Crystal  Space group  Case  Method  Remark  Result
Mn6CoRu(221) slab  Cmmm  -  RPBE  -  RPBE ΔE_ads(*H) -0.64 eV; E_ads of OH (RPBE) -0.85 eV; RPBE ΔΔE_ads (H − OH) 0.21 eV
C54 TiGe2(311) slab  -  -  RPBE  -  RPBE ΔE_ads(*H) -0.06 eV; E_ads of OH (RPBE) -1.31 eV; RPBE ΔΔE_ads (H − OH) 1.25 eV
Cu3AsSe3S  Cm  -  RPBE  −0.22 eV and −0.49 eV on other faces  RPBE ΔE_ads(*H) -0.27 eV
Ti4NiC2(130) slab  Cmcm  -  RPBE  -  RPBE ΔE_ads(*H) -1.00 eV
Mg7In2  C2/m  -  RPBE  -  RPBE ΔE_ads(*H) -0.06 eV
ScO(031) slab  Pmmn  -  RPBE  -  RPBE ΔE_ads(*H) -0.80 eV
Pd5Si2(111) slab  C2/c  -  RPBE  -  RPBE ΔE_ads(*H) -0.17 eV; E_ads of OH (RPBE) -0.07 eV; RPBE ΔΔE_ads (H − OH) -0.09 eV
BaSbSe2F  P-1  (001) surface  RPBE  -  RPBE ΔE_ads(*H) 0.98 eV
MgAgSb(110) slab  F-43m  slab: large  RPBE  -  RPBE ΔE_ads(*H) 0.21 eV
W3MnB4(111) slab  Pmm2  slab: large  RPBE  -  RPBE ΔE_ads(*H) -0.293 eV
Cs4Au7Sn2(0001) slab  R-3m  -  RPBE  relaxed again to a volume 11% larger than its try's  RPBE ΔE_ads(*H) 0.02 eV
CsCl-type YCu(110) slab  -  -  RPBE  -  RPBE ΔE_ads(*H) -0.656 eV; E_ads of CO (RPBE) -1.24 eV; RPBE ΔΔE_ads (H − CO) 0.58 eV
Hf3Se2  I4/mmm  (001) surface  RPBE  -  RPBE ΔE_ads(*H) 0.74 eV; E_ads of OOH (RPBE) 3.732 eV; RPBE ΔΔE_ads (H − OOH) -2.99 eV
Cu3Si  P63/mmc  -  RPBE  -  RPBE ΔE_ads(*H) -0.02 eV
Ni3RhSi4  P21/m  (012) surface  RPBE  -  RPBE ΔE_ads(*H) -0.51 eV
NiCdIn4  I4/mcm  (110) surface, slab: large  RPBE  relaxed again to a volume 9% larger than its try's  RPBE ΔE_ads(*H) 0.127 eV; E_ads of CO (RPBE) -0.95 eV; RPBE ΔΔE_ads (H − CO) 1.08 eV
YMoC2  Pnma  (010) surface, slab: large  RPBE  -  RPBE ΔE_ads(*H) -0.67 eV
Ti6C(0001) slab  P-31m  slab: large  RPBE  -  RPBE ΔE_ads(*H) -1.05 eV
Pd6S  P-31c  -  RPBE  -  RPBE ΔE_ads(*H) -0.53 eV; RPBE ΔE_ads(*S) -1.281 eV; difference in energy of adsorption (H minus S) at the GGA-RPBE level 0.75 eV
MnPt8(301) slab  I4/mmm  -  RPBE  -  RPBE ΔE_ads(*H) -0.37 eV; E_ads of CH3 (RPBE) 0.61 eV; RPBE ΔΔE_ads (H − CH3) -0.98 eV
PdSe(210) slab  P42/m  -  RPBE  -  RPBE ΔE_ads(*H) 0.03 eV
ZrNi3Ge2(100) slab  C2/m  -  RPBE  -  RPBE ΔE_ads(*H) -0.69 eV; RPBE ΔE_ads(*Cl) -1.74 eV; difference in energy of adsorption (H minus Cl) at the GGA-RPBE level 1.05 eV
BaRuGa3(100) slab  Pm-3m  -  RPBE  -  RPBE ΔE_ads(*H) -0.289 eV; E_ads of CO (RPBE) -1.64 eV; RPBE ΔΔE_ads (H − CO) 1.35 eV
Hf3Zr2N4(20-3) slab  C2/m  slab: large  RPBE  -  RPBE ΔE_ads(*H) -1.371 eV